- surface reaction C5H4(C2H5)* → cyclo[C(CH2CH3)CCHCHCH]* + H* on the (10-15) facet of Ru: harmonic transition-state theory on RPBE//rev-vdW-DF2 log10 k_fwd (s⁻¹) at 200 °C 4.9, log10 k_fwd (s⁻¹) at 300 °C 6.3, log10 k_fwd (s⁻¹) at 400 °C 7.4, log10 of the reverse rate constant in s⁻¹ at 300 °C, per site at unit coverages 7.4
- *CH3CH + *O → *CH2CH + *OH on Mo(110): harmonic transition-state theory on rev-vdW-DF2 (remark: this method missed its lab check on barriers) log10 of the forward reaction rate per site in s⁻¹ at unit coverages and 200 °C -0.1, log10 of the forward reaction rate per site in s⁻¹ at unit coverages and 300 °C 2.2, log10 of the forward reaction rate per site in s⁻¹ at unit coverages and 400 °C 3.8, log10 of the reverse rate constant in s⁻¹ at 300 °C, per site at unit coverages 5.9
- N-transfer step from adsorbed CH3N to the Cu(111) surface, CH3N* → CH3* + N*: harmonic transition-state theory on r²SCAN+rVV10//rev-vdW-DF2 (remark: the same calculation in rev-vdW-DF2 missed its lab check on barriers) log10 k_fwd (s⁻¹) at 200 °C -8.9, log10 k_fwd (s⁻¹) at 300 °C -5.0, log10 k_fwd (s⁻¹) at 400 °C -2.3, log10 of the reverse rate constant in s⁻¹ at 300 °C, per site at unit coverages 4.6
- SiH2(a) → SiH(a) + H(a) on NiSi(111)-Ni/Si: harmonic transition-state theory on optB88-vdW//rev-vdW-DF2 (remark: the same calculation in rev-vdW-DF2 missed its lab check on barriers; the saddle has no imaginary mode on a rigid slab; the surface itself rearranges) log10 k_fwd (s⁻¹) at 200 °C 8.3, log10 k_fwd (s⁻¹) at 300 °C 9.0, log10 k_fwd (s⁻¹) at 400 °C 9.5, log10 of the reverse rate constant in s⁻¹ at 300 °C, per site at unit coverages 2.1